* elemental silver (Ag), uniaxial strain ∥ [111]: -0.8%: EAM (force field) energy relative to the unstrained cell 0.499 meV/atom, uniaxial stress, positive in tension -1.172 GPa
* aluminium nitride (AlN), +2.25% shear, axes [0001] and [1-100]: WC energy relative to the unstrained cell 1.847 meV/atom, shear stress 2.498 GPa